First-principles data

CHGNet 0.3.0 (machine-learned potential) predicts that AlBNP [Pmm2] (-3% biaxial strain in the (010) plane) (remark: doubtful: it relaxed to a cell whose proportions differ from the given one's by over 8%) has a mean atomic volume of 11 Å3/atom.
PET-MAD-S 1.6 (machine-learned potential) predicts that Na2PtSe2 [Cmc2_1] (+1.2% uniaxial strain along [010]) has a mean atomic volume of 23 Å3/atom.